Simulation summary

Calculations on CaY5Se6 (C2/m, no. 12) with r2SCAN meta-GGA yield a N(E) within ~0.4 eV of EF of 0.425 states/eV per atom.
Calculations on W substituting for Mo in HfZr2MoC4 (R3m) (1 in 4) with r2SCAN meta-GGA (remark: doubtful: the cells may differ in a second way, such as a distortion that only some of them made, so their differences needn't come from the stated change) yield a N(E) within ~0.4 eV of EF of 0.238 states/eV per atom.
Calculations on neutral V_{Ge} (site 6 of 8) in Sn5Ge8Si (Cm, no. 8) (42-atom cell) with r2SCAN meta-GGA yield a N(E) within ~0.4 eV of EF of 0.168 states/eV per atom.
With HSE06 hybrid DFT, we obtain for ordered W0.5Mo0.5 (R3, no. 146) a N(E) within ~0.4 eV of EF of 0.348 states/eV per atom.
Calculations on Ba2CaAu (P4/mmm, no. 123) with r2SCAN meta-GGA yield a N(E) within ~0.4 eV of EF of 0.983 states/eV per atom.
Calculations on a neutral Yb-on-In antisite in Yb2Pd2In (P4/mbm) (40-atom cell) with r2SCAN meta-GGA (remark: doubtful: the average over energy may be far from the value at the Fermi level itself, and can even change the other way) yield a N(E) within ~0.4 eV of EF of 5.384 states/eV per atom.
With DFT (PBEsol), we obtain for Cd_{Al} (14-fold site) in ScTiNi4Al2 (P4/mmm, no. 123) (1 in 8) a N(E) within ~0.4 eV of EF of 0.675 states/eV per atom.
With r2SCAN meta-GGA, we obtain for neutral V_{O} in Ti6CO2 (P-31m, no. 162) (27-atom cell) a N(E) within ~0.4 eV of EF of 0.726 states/eV per atom.
With r2SCAN+SOC, we obtain for La_{Y} (8-fold site) in Y5Ge3 (P63/mcm, no. 193) (1 in 20) a N(E) within ~0.4 eV of EF of 0.533 states/eV per atom.
With r2SCAN+SOC, we obtain for a neutral N interstitial in Sc6SbAs3S2 (P-1) (36-atom cell) a N(E) within ~0.4 eV of EF of 0.303 states/eV per atom.
With r2SCAN meta-GGA, we obtain for W_{Mo} in Cr3Si-type Mo3Pt (1 in 24) a N(E) within ~0.4 eV of EF of 0.975 states/eV per atom.
Calculations on Si substituting for As (site 2 of 2) in La6GeAs3S2 (P-1) (1 in 9) with HSE06 hybrid DFT yield a N(E) within ~0.4 eV of EF of 0.190 states/eV per atom.
With r2SCAN+SOC, we obtain for Ti4RuNi3Si4 (Pm, no. 6) a N(E) within ~0.4 eV of EF of 0.645 states/eV per atom.
Calculations on Si_{As} (4-fold site) in LaCoNiAs2 (Cmme, no. 67) (1 in 12) with DFT-LDA yield a N(E) within ~0.4 eV of EF of 0.656 states/eV per atom.
With r2SCAN meta-GGA, we obtain for YIrBi (P31m) a N(E) within ~0.4 eV of EF of 0.452 states/eV per atom.
With HSE06 hybrid DFT, we obtain for Cd_{Zn} in BaLaZn2Si2 (P-3m1, no. 164) (1 in 8) a N(E) within ~0.4 eV of EF of 0.428 states/eV per atom.
Calculations on a neutral Co vacancy in RhCo2Al4 (R-3m) (28-atom cell) with HSE06 hybrid DFT yield a N(E) within ~0.4 eV of EF of 0.346 states/eV per atom.
With SOGGA, we obtain for FeGa (R-3m, no. 166) a N(E) within ~0.4 eV of EF of 0.719 states/eV per atom, a spin polarisation in the vicinity of the Fermi level of -38.01 % and a max. atomic spin moment ms of 2.314 Bohr magnetons.
Calculations on neutral V_{La} in La2RuPt3As4 (P-4m2, no. 115) (30-atom cell) with r2SCAN+SOC yield a N(E) within ~0.4 eV of EF of 0.546 states/eV per atom.
Calculations on a vanadium atom occupying a tungsten lattice site (site 5 of 5) in W5MoIr5Cu (Pm, no. 6) (1 in 10) with r2SCAN+SOC yield a N(E) within ~0.4 eV of EF of 0.610 states/eV per atom.
Calculations on Ti4CuGaN2 (P-6m2) with HSE06 hybrid DFT yield a N(E) within ~0.4 eV of EF of 0.365 states/eV per atom.
Calculations on a neutral Au-on-Ca antisite in CaAuAl (Pnma) (24-atom cell) with DFT (PBEsol) yield a N(E) within ~0.4 eV of EF of 0.431 states/eV per atom.
Calculations on neutral Pd_{Ta} in Ta2Pd9Te (P4/mmm, no. 123) (24-atom cell) with MS-B86bl (remark: doubtful) yield a N(E) within ~0.4 eV of EF of 0.505 states/eV per atom.
Calculations on Se_{S} (site 1 of 4) in TaSn3S8 (P2/m, no. 10) (1 in 16) with r2SCAN meta-GGA yield a N(E) within ~0.4 eV of EF of 0.165 states/eV per atom.